First-principles data

| Crystal | Theory | Remark | ΔE‡ from the separately adsorbed reactants [eV] |
|---|---|---|---|
| the reaction cyclo[C(CCH3)CHCH(O)CHCH]* + O* → cyclo[C(CCH2)CHCH(O)CHCH]* + OH* on Ru(10-11) | optB88-vdW//rev-vdW-DF2 | the same calculation in rev-vdW-DF2 missed its lab check | 1.40 |
| surface reaction CH2CHC(C)O(ads) + O(ads) → CHCHC(C)O(ads) + OH(ads) on Mo(321) | r2SCAN+rVV10//rev-vdW-DF2 | the same calculation in rev-vdW-DF2 missed its lab check | 1.27 |